Computed values

Calculations on FeLaLiTe<sub>3</sub> (Cmcm) with r²SCAN yield a magnetic moment per atom of 0.00 μB per atom.
With r²SCAN+rVV10, we obtain for AgCaGdS<sub>3</sub> (C2/m) a bulk modulus of 68 GPa, a shear elastic modulus of 30 GPa and an elastic modulus of 79 GPa.
Calculations on gadolinium oxyfluoride (GdOF) (Cmcm) with r²SCAN yield a volume of 16.3 Å3/atom.
With r²SCAN, we obtain for LiN<sub>2</sub>Nb (P3m1) a magnetic moment per atom of 0.00 μB per atom.
Calculations on Mn<sub>2</sub>NiO<sub>6</sub>Os (P1) with r²SCAN+U yield a magnetic moment per atom of 0.40 μB per atom.
Calculations on InSnTa<sub>6</sub> (Pm-3) with GGA-PBE yield a ρ<sub>calc</sub> of 14.51 g/cm^3, a signed distance to the hull of all other phases (positive above) of 72 meV per atom, an atomisation energy per atom of 6.73 eV per atom and a DOS at E<sub>F</sub> of 1.67 per eV per atom.
Calculations on GeNa<sub>2</sub>Se<sub>4</sub>Sr (I-42m) with HSE yield a calculated E<sub>gap</sub> of 2.65 eV.
Calculations on SnCl2 (P21/c) with r²SCAN yield a ρ<sub>calc</sub> of 3.25 g/cm^3, a signed distance to the hull of all other phases (positive above) of -206 meV per atom and an atomisation energy per atom of 3.09 eV per atom. As measured, SnCl2 (Pnma) has a density of 3.951 g/cm³ and a cohesive energy of 217 kcal/mol (298 K).